TaB2 (P6/mmm), on the lattice of VB2; PBE; mean nearest-neighbor separation: 1.920 Å; mean distance d_avg of the 12 nearest atoms from the Ta site: 2.299 Å
GaAlBN3 (P3m1), at 3 GPa; PBEsol; direction-averaged hole mass mh (harmonic mean): 0.652 m₀
In2Ga3P5 (R3m); r2SCAN; density: 4.402 g cm⁻³; mean nearest-neighbor separation: 2.405 Å; cell parameter a: 3.979 Å; lattice constant c: 48.99 Å; mean distance d_avg of the 4 nearest atoms from the P site: 2.443 Å
hafnium zirconium oxide HfZr4O10 (#166); PBE; cell parameter a: 3.613 Å; lattice constant c: 44.25 Å; density: 7.007 g cm⁻³; mean nearest-neighbor separation: 2.207 Å; shortest Hf–X distance (X in the first shell): 2.185 Å; first-shell Hf bond distance (max.): 2.206 Å
β-CuPd; PBE (remark: doubtful); D(E) averaged from about 0.2 eV below to about 0.2 eV above EF: 0.682 states/eV per atom
Th-Fe-Al compound ThFe4Al8 (#139); AM05; magnetic moment per atom: 0.39 μB/atom
anti-CdCl2-type Cs2O (R-3m), at 2 GPa; r2SCAN; ΔV/V0: -11.98 %
Lu-Pt-Sn compound LuPtSn (#189), +3% (0001) biaxial strain, out-of-plane dimension fixed; PBE; D(E) averaged from about 0.2 eV below to about 0.2 eV above EF: 0.397 states/eV per atom; strain-induced change in total energy: 27.10 meV atom⁻¹; direction-averaged in-plane stress σip (positive for tension): 6.358 GPa